DFT results

monoclinic GaInO4Zn (P2/m, No. 10), substitutional nitrogen impurity at the oxygen site (N_O), cation-ordered structure, O site coordinated by 3 In + 1 Zn, average distance 2.12 Å, total magnetic moment 1 μB for q = +4 and 2 μB for q = +3, metastable configuration for q = +3 by DFT-HSE06 (remark: it has rearranged away from the named sites; one charge is never the lowest (negative U); an unsure charge correction) => mass-weighted lattice relaxation ΔQ between the +4 and +3 charge states 4.52 amu^½ Å, maximum displacement of any atom between the q = +4 and q = +3 geometries 0.38 angstrom
amorphous SiO2 with 4.1 OH/nm², loss peak (mostly the O-H stretch of OH bonded to Si; the higher in wavenumber of 2 such) in the infrared difference spectrum (after less before, reacting groups only, field normal to the surface, 20 cm-1 line width) of the step O-H* + Si(nPr)Cl3 → O-Si(nPr)Cl2* + HCl, cell area 1.5 nm² by r2SCAN+rVV10 (remark: not checked against measurements; one small patch, and a learned potential made the glass; the product may have lower forms) => IR intensity loss per cell (equivalent single line of the same peak height) 60 km/mol